First-principles data

crystal  symmetry  case  method  result
monoclinic YO(OH)  -  (001) surface  r2SCAN meta-GGA  surface energy 0.4 J/m²
lithium tin vanadium oxide Li2SnV3O8  Cc  -  r2SCAN+U+rVV10  theoretical least direct gap 0.91 eV
Mg4Rh3Au  I4/mmm  -  r2SCAN meta-GGA  formation energy -0.5 eV per atom
barium aluminum selenide BaAl4Se7  Pc  -  derived from diffusion Monte Carlo on cohesion (with LDA's fixed nodes) and from the RPA on formation and cohesion (on r2SCAN's orbitals)  shortfall of the RPA's cohesive energy 0.20 eV per atom
hafnium nickel arsenide Hf2NiAs  P21/m  (012) surface, nonmagnetic calculation  r2SCAN meta-GGA  work function 3.8 eV
Ti-Au compound TiAu4  I4/m  (301) surface  r2SCAN meta-GGA  surface energy 1.3 J/m²
V3Si2O8  P21/c  -  HSE06 hybrid DFT  theoretical least direct gap 0.65 eV
chalcopyrite CdGeP2  I-42d  (103) surface  r2SCAN meta-GGA  surface energy 0.8 J/m²
yttrium zirconium oxide Y4Zr3O12  P-1  -  r2SCAN meta-GGA  volume 13 Å³ per atom
Sc-In compound Sc3In  Pm-3m  (110) surface  r2SCAN meta-GGA  surface energy 1.4 J/m²
bismuth scandium selenide BiScSe3  Pnma  -  rev-vdW-DF2, from the elastic constants  longitudinal sound speed of a polycrystal 3.19 km/s; shear sound speed of a polycrystal 1.69 km/s; Debye temperature from the elastic constants 184 K
sodium nickel hydride Na2NiH5  P4/nmm  -  r2SCAN meta-GGA  volume 11 Å³ per atom